Calculated properties

HSE06+SOC gives ordered Ge0.25Si0.75 (P-4m2, #115) a ratio of a-axis electrical conductivity to relaxation time at 600 K without doping of 0.00072 ×10¹⁸ per Ω m s, a ratio of a-axis electrical conductivity to relaxation time at 900 K without doping of 0.030 ×10¹⁸ per Ω m s, an intrinsic σ/τ along c at 600 K of 0.00099 ×10¹⁸ per Ω m s and an intrinsic σ/τ along c at 900 K of 0.037 ×10¹⁸ per Ω m s. HSE06+SOC predicts that Ca4Te2SeS (P2/m, #10) has an electrical conductivity per relaxation time σ/τ of the undoped material in its most conductive direction at 900 K of 3.6e-05 ×10¹⁸ per Ω m s, an undoped electrical conductivity over relaxation time along the second principal axis at 900 K of 3.5e-05 ×10¹⁸ per Ω m s and an undoped conductivity-to-relaxation-time ratio in the third most conductive principal direction at 900 K of 2.4e-05 ×10¹⁸ per Ω m s. HSE06 predicts that Tm2CdGe2 (P4/mbm, #127) has a ratio of a-axis electrical conductivity to relaxation time at 300 K without doping of 190 ×10¹⁸ per Ω m s, a ratio of a-axis electrical conductivity to relaxation time at 600 K without doping of 190 ×10¹⁸ per Ω m s, a ratio of a-axis electrical conductivity to relaxation time at 900 K without doping of 190 ×10¹⁸ per Ω m s, an intrinsic σ/τ along c at 300 K of 280 ×10¹⁸ per Ω m s, an intrinsic σ/τ along c at 600 K of 280 ×10¹⁸ per Ω m s and an intrinsic σ/τ along c at 900 K of 280 ×10¹⁸ per Ω m s. HSE06+SOC gives proustite Ag3AsS3 a ratio of a-axis electrical conductivity to relaxation time at 900 K without doping of 6e-05 ×10¹⁸ per Ω m s and an intrinsic σ/τ along c at 900 K of 3.6e-05 ×10¹⁸ per Ω m s. r2SCAN+SOC predicts that YSeS (Immm, #71) (remark: The undoped crystal's own electrons and holes change the coefficient by 10 μV/K or more up to 10¹⁸ per cm³ at 600 K and up to 10²⁰ at 900 K, and the second set's often at heavier doping and lower temperature too. Those values, of which some even have their sign reversed, hang on the gap, and on giving electrons and holes the same relaxation time. r2SCAN usually makes a gap too narrow. HSE06 gives these bands a gap of 1.24 eV) has a relaxation-time-normalized electrical conductivity of the undoped crystal at 600 K of 0.037 ×10¹⁸ per Ω m s and a relaxation-time-normalized electrical conductivity of the undoped crystal at 900 K of 0.58 ×10¹⁸ per Ω m s. r2SCAN+SOC gives As2Se3 (R-3m, #166) (remark: The undoped crystal's own electrons and holes change the coefficient by 10 μV/K or more up to 10¹⁸ per cm³ at 600 K and up to 10¹⁹ at 900 K, and the second set's often at heavier doping and lower temperature too. Those values, of which some even have their sign reversed, hang on the gap, and on giving electrons and holes the same relaxation time. r2SCAN usually makes a gap too narrow. HSE06 gives these bands a gap of 0.74 eV) a ratio of a-axis electrical conductivity to relaxation time at 300 K without doping of 0.00015 ×10¹⁸ per Ω m s, a ratio of a-axis electrical conductivity to relaxation time at 600 K without doping of 0.075 ×10¹⁸ per Ω m s, a ratio of a-axis electrical conductivity to relaxation time at 900 K without doping of 0.83 ×10¹⁸ per Ω m s, an intrinsic σ/τ along c at 300 K of 6.1e-05 ×10¹⁸ per Ω m s, an intrinsic σ/τ along c at 600 K of 0.032 ×10¹⁸ per Ω m s and an intrinsic σ/τ along c at 900 K of 0.35 ×10¹⁸ per Ω m s. r2SCAN+SOC gives As2Se2S (C2/m) (remark: The undoped crystal's own electrons and holes change the coefficient by 10 μV/K or more up to 10¹⁸ per cm³ at 600 K and up to 10¹⁹ at 900 K, and the second set's often at heavier doping and lower temperature too. Those values, of which some even have their sign reversed, hang on the gap, and on giving electrons and holes the same relaxation time. r2SCAN usually makes a gap too narrow. HSE06 gives these bands a gap of 1.08 eV) an electrical conductivity per relaxation time σ/τ of the undoped material in its most conductive direction at 600 K of 0.012 ×10¹⁸ per Ω m s, an electrical conductivity per relaxation time σ/τ of the undoped material in its most conductive direction at 900 K of 0.28 ×10¹⁸ per Ω m s, an undoped electrical conductivity over relaxation time along the second principal axis at 600 K of 0.0056 ×10¹⁸ per Ω m s, an undoped electrical conductivity over relaxation time along the second principal axis at 900 K of 0.11 ×10¹⁸ per Ω m s, an undoped conductivity-to-relaxation-time ratio in the third most conductive principal direction at 600 K of 0.00089 ×10¹⁸ per Ω m s and an undoped conductivity-to-relaxation-time ratio in the third most conductive principal direction at 900 K of 0.022 ×10¹⁸ per Ω m s. HSE06+SOC predicts that SrPtGe (P2_13, #198) has a relaxation-time-normalized electrical conductivity of the undoped crystal at 300 K of 150 ×10¹⁸ per Ω m s, a relaxation-time-normalized electrical conductivity of the undoped crystal at 600 K of 150 ×10¹⁸ per Ω m s and a relaxation-time-normalized electrical conductivity of the undoped crystal at 900 K of 150 ×10¹⁸ per Ω m s. r2SCAN+SOC predicts that CdPo (F-43m, #216) (remark: The undoped crystal's own electrons and holes change the coefficient by 10 μV/K or more up to 10¹⁹ per cm³ at 300 K, up to 10¹⁹ at 600 K and up to 10²⁰ at 900 K, and the second set's often at heavier doping and lower temperature too. Those values, of which some even have their sign reversed, hang on the gap, and on giving electrons and holes the same relaxation time. r2SCAN can close a real gap. HSE06 gives these bands no gap) has a relaxation-time-normalized electrical conductivity of the undoped crystal at 300 K of 0.64 ×10¹⁸ per Ω m s, a relaxation-time-normalized electrical conductivity of the undoped crystal at 600 K of 1.7 ×10¹⁸ per Ω m s and a relaxation-time-normalized electrical conductivity of the undoped crystal at 900 K of 3.1 ×10¹⁸ per Ω m s. r2SCAN+SOC gives Li2SnSe3 (Cc, #9) an electrical conductivity per relaxation time σ/τ of the undoped material in its most conductive direction at 900 K of 0.00036 ×10¹⁸ per Ω m s, an undoped electrical conductivity over relaxation time along the second principal axis at 900 K of 0.00013 ×10¹⁸ per Ω m s and an undoped conductivity-to-relaxation-time ratio in the third most conductive principal direction at 900 K of 7.7e-05 ×10¹⁸ per Ω m s. r2SCAN+SOC gives IrGa3 (P4_2/mnm, #136) (remark: The undoped crystal's own electrons and holes change the coefficient by 10 μV/K or more up to 10²⁰ per cm³ at 300 K, up to 10²⁰ at 600 K and up to 10²¹ at 900 K, and the second set's often at heavier doping and lower temperature too. Those values, of which some even have their sign reversed, hang on the gap, and on giving electrons and holes the same relaxation time. HSE06 gives these bands no gap) a relaxation-time-normalized electrical conductivity of the undoped crystal at 300 K of 1.3 ×10¹⁸ per Ω m s, a relaxation-time-normalized electrical conductivity of the undoped crystal at 600 K of 4.0 ×10¹⁸ per Ω m s and a relaxation-time-normalized electrical conductivity of the undoped crystal at 900 K of 8.2 ×10¹⁸ per Ω m s. HSE06+SOC gives Ba3Sr2CaTe6 (C2/m, #12) an electrical conductivity per relaxation time σ/τ of the undoped material in its most conductive direction at 900 K of 3.3e-05 ×10¹⁸ per Ω m s, an undoped electrical conductivity over relaxation time along the second principal axis at 900 K of 3.3e-05 ×10¹⁸ per Ω m s and an undoped conductivity-to-relaxation-time ratio in the third most conductive principal direction at 900 K of 3.3e-05 ×10¹⁸ per Ω m s. HSE06+SOC gives Y4N2Te2Se (C2/m) an electrical conductivity per relaxation time σ/τ of the undoped material in its most conductive direction at 600 K of 0.00091 ×10¹⁸ per Ω m s, an electrical conductivity per relaxation time σ/τ of the undoped material in its most conductive direction at 900 K of 0.049 ×10¹⁸ per Ω m s, an undoped electrical conductivity over relaxation time along the second principal axis at 600 K of 0.00012 ×10¹⁸ per Ω m s, an undoped electrical conductivity over relaxation time along the second principal axis at 900 K of 0.0058 ×10¹⁸ per Ω m s, an undoped conductivity-to-relaxation-time ratio in the third most conductive principal direction at 600 K of 5.8e-05 ×10¹⁸ per Ω m s and an undoped conductivity-to-relaxation-time ratio in the third most conductive principal direction at 900 K of 0.0030 ×10¹⁸ per Ω m s. r2SCAN+SOC gives Lu3TlC (Pm-3m, #221) (remark: The undoped crystal's own electrons and holes change the coefficient by 10 μV/K or more up to 10²⁰ per cm³ at 300 K, up to 10²⁰ at 600 K and up to 10²¹ at 900 K, and the second set's often at heavier doping and lower temperature too. Those values, of which some even have their sign reversed, hang on the overlap, and on giving electrons and holes the same relaxation time. r2SCAN can close a real gap. HSE06 gives these bands no gap) a relaxation-time-normalized electrical conductivity of the undoped crystal at 300 K of 9.3 ×10¹⁸ per Ω m s, a relaxation-time-normalized electrical conductivity of the undoped crystal at 600 K of 12 ×10¹⁸ per Ω m s and a relaxation-time-normalized electrical conductivity of the undoped crystal at 900 K of 17 ×10¹⁸ per Ω m s. r2SCAN+SOC gives chalcopyrite Ga0.5Al0.5As (I-42d, #122) a relaxation-time-normalized electrical conductivity of the undoped crystal at 900 K of 0.00034 ×10¹⁸ per Ω m s. HSE06+SOC predicts that LiBiPd2O4 (P4/nmm, #129) has a ratio of a-axis electrical conductivity to relaxation time at 900 K without doping of 0.00020 ×10¹⁸ per Ω m s and an intrinsic σ/τ along c at 900 K of 0.00021 ×10¹⁸ per Ω m s.